Li5CoNi2Si4 (P-3m1) by DFT-r2SCAN -> magnetization M 0.00 μ_B/atom
NaLaNiRuO6 (P21) by r2SCAN+U -> magnetization M 0.40 μ_B/atom
AgAsS2 (C2/c) by DFT-PBE -> density 4.87 g cm⁻³, cohesive energy 2.99 eV atom⁻¹ [observed: AgAsS2 (smithite, C2/c): density = 4.9 g/cm³]
Zn₃Mg₆La (P6/mmm), no spin by DFT-r2SCAN -> density 3.66 g cm⁻³, cohesive energy 1.89 eV atom⁻¹, N(E_F) 0.48 per eV per atom
Na2HoScO4 (R-3m) by optB86b-vdW -> atomic volume 12.7 Å3/atom
Sn₄Ga₂Mn₆Lu (P6/mmm) by DFT-r2SCAN -> magnetization M 0.00 μ_B/atom
RbVF3 (Fd-3m) by r2SCAN+U -> magnetization M 0.60 μ_B/atom
lithium nickel fluorosulfate (P1̄) by DFT-r2SCAN -> calculated bandgap after full lithium extraction 0.57 eV
CuYBaTe₃ (Cmcm) by DD-r2SCANH with spin-orbit coupling -> energy by which the lowest direct gap exceeds the band gap with the DD-r2SCANH functional 0.35 eV
CdNaF₃ (P3̄1c) by DFT-r2SCAN -> atomic volume 14.8 Å3/atom
ReBaN₃ (Pbcm) by DFT-PBE -> magnetization M 0.00 μ_B/atom
InAu₃Ca₄ (Im3̄m) by DFT-r2SCAN -> density 7.31 g cm⁻³, formation energy with respect to competing phases 69 meV/atom, cohesive energy 3.34 eV atom⁻¹, N(E_F) 0.62 per eV per atom
FeCs₄Te₂I₂ (Immm) by r2SCAN+rVV10 -> atomic volume 45.1 Å3/atom
CoRbS₂ (C2/c) by DFT-r2SCAN -> E_f -0.83 eV atom⁻¹
Pt₂RbB₂ (Fddd) by DFT-r2SCAN -> atomic volume 16.6 Å3/atom
AuRbSe₃ (C2/c) by r2SCAN+rVV10 -> atomic volume 29.6 Å3/atom
YLiCs₂I₆ (Fm3̄m) by r2SCAN+rVV10 -> magnetization M 0.00 μ_B/atom
Mn₄LiN₅ (I4/m) by DFT-r2SCAN -> density 5.67 g cm⁻³, formation energy with respect to competing phases -29 meV/atom, cohesive energy 4.44 eV atom⁻¹, N(E_F) 0.22 per eV per atom
BiSc₂ (I4/mmm) by DFT-r2SCAN -> atomic volume 24.9 Å3/atom
UPt2Al2 (Cmme) by DFT-r2SCAN -> magnetization M 0.00 μ_B/atom
GaCoCs₂O₄ (C2) by r2SCAN+U -> magnetization M 0.00 μ_B/atom
NaKSeO₃ (P6₃) by DFT-PBE -> magnetization M 0.00 μ_B/atom
Ir₂Os₂Ni (I4/mmm) by DFT-r2SCAN -> E_f 0.10 eV atom⁻¹
Sr3Bi2Fe2O9 (Imm2) by r2SCAN+U -> largest atomic magnetic moment 3.74 μ_B, saturation magnetization 0.00 T, abs(P(E_F)) 0.0 %, E(lowest non-FM order) − E(FM) -199 meV per magnetic atom